[HSE12s+SOC] TaNbC2 in R3m, (11-20) surface, 4.6 Å film: work function = 3.9 eV
[DFT (r2SCAN)] L12 CrPt3, Bi(Pt) defect, 1 out of 24: lattice constant a = 3.924 Å, mean distance from the doped site to its 12 nearest neighbours = 2.835 Å, change in volume per atom = 2.323 %
[MS-PBEl] rhombohedral rubidium tungsten chloride RbWCl6 (11-20) surface in R-3m, no. 166, 14.2 Å thick: density of states within about 0.2 eV of the Fermi level = 1.484 states/eV per atom
[hybrid DFT (HSE06)] rhombohedral ordered Ga0.5Al0.5Bi (11-20) surface in R3m, no. 160, 6.7 Å thick (remark: doubtful: it includes the strain energy of another functional's geometry): surface energy = 0.4 J/m²